One impact of a neutral 25 eV Ar atom on β-Si3N4(0001) with 6.0 NH2 and 6.0 NH per nm², following addition of 2.7 HCl per nm² (incidence along the normal, b = 1.66 Å to H at height 4.3 Å above the top and b = 1.73 Å to N at height 3.3 Å above the top, aimed 0.1 Å from the highest Si atom, slab at 0 K) was studied in r2SCAN molecular dynamics (remark: not checked against measurements; one trajectory, not a mean), where its Ar reflection angle (from the surface normal) equals 9 degrees and its Ar scattering angle on reflection (0 = undeflected) equals 171 degrees.